DFT results

[r2SCAN+rVV10] manganese bismuth selenide (space group C2/m): shear modulus of elasticity = 17.2 GPa, E-modulus = 44.8 GPa, Poisson's ratio ν = 0.30, calculated density = 7.09 g cm⁻³, bulk modulus = 36.1 GPa, AU = 2.9
[r²SCAN] radium aluminum oxide (Ra2Al2O5) (space group Ima2): Bader partial charge averaged over Ra sites = 1.58 e, Bader partial charge averaged over Al sites = 2.54 e, Bader partial charge averaged over O sites = -1.65 e
[r²SCAN] ordered Hf2CSe0.5S0.5 (space group P-6m2): imaginary part of the interband dielectric function at 3 eV = 7.9, imaginary part of the interband dielectric function at 5 eV = 7.8
[r²SCAN] La-Co-Ga compound LaCo3Ga2 (space group P6/mmm): imaginary part of the interband dielectric function at 0.5 eV = 60, imaginary part of the interband dielectric function at 0.75 eV = 47, imaginary part of the interband dielectric function at 1 eV = 35, imaginary part of the interband dielectric function at 1.25 eV = 35, imaginary part of the interband dielectric function at 1.5 eV = 29, imaginary part of the interband dielectric function at 2 eV = 22
[r²SCAN] Sc-Cu-Ga compound Sc6Cu5Ga (space group Cmmm): Sc 3d orbital occupancy per atom = 1.9, band center ε_3d − EF of occupied Sc states = -1.92 eV, Cu 3d orbital occupancy per atom = 9.7, band center ε_3d − EF of occupied Cu states = -3.34 eV, Ga 4s orbital occupancy per atom = 1.3, band center ε_4s − EF of occupied Ga states = -6.61 eV
[r²SCAN] sodium gadolinium copper sulfide (NaGd2CuS4) (space group Cmcm): VB1–VB2 splitting in the spin channel of the VBM = 0.03 eV
[r²SCAN] plutonyl sulfate (space group P21/c): valence band effective density of states Nv at room temperature = 8.5e+20 cm^-3, VB1–VB2 splitting in the spin channel of the VBM = 0.00 eV, absolute VBM↑–VBM↓ separation = 0.09 eV
[r²SCAN] ordered Hf0.75Ti0.25Si (space group Pm): free-carrier plasma frequency = 2.67 eV, root mean square (RMS) electron velocity on the Fermi surface = 4.67 ×10⁵ m/s, resistivity–mean free path product (ρλ) = 33.2 ×10⁻¹⁶ Ω m², lowest plasma frequency ωp = 2.58 eV, largest principal plasma frequency = 2.75 eV, resistivity scaling figure of merit ρλ for the best axis = 30.5 ×10⁻¹⁶ Ω m²
[HSE06] cesium hydrogen sulfate (space group P21/c): computed direct band gap = 7.34 eV, computed Eg (with SOC) = 7.34 eV
[r²SCAN] strontium indium zirconium oxide (Sr2InZrO6) (space group P21/c): D(EF) = 0.66 per eV per atom
[r²SCAN] Mn-Ir compound Mn5Ir (space group Cmmm): lightness (L*) = 79, CIELAB a* = -1, CIELAB b* (+ yellow, − blue) = 1, colour coordinate C* (CIELAB) = 1
[r²SCAN] Mo-Mn-Fe compound MoMnFe (space group R-3m): EFG Vzz (Fe) = -2.42 ×10²¹ V/m², η of the EFG at Fe = 0.40